r2SCAN+SOC gives SnAuZr5Hf (Pmm2, No. 25) (remark: doubtful: it includes the strain energy of another functional's geometry) an energy of mixing from Zr6AuSn and Hf6AuSn in the Pm-3 structure of 1.737 meV/atom.